DFT results

According to rev-vdW-DF2, adsorbed CH3CH2CH2CH3 on Ru(10-15) has a longest C-C bond length in the adsorbate of 1.53 Å.

At the rev-vdW-DF2 level, Ti(N(CH3)2)3Cp(NH) adsorbed on N/Ti-terminated TiN(100) shows a longest C-C bond length in the adsorbate of 1.42 Å.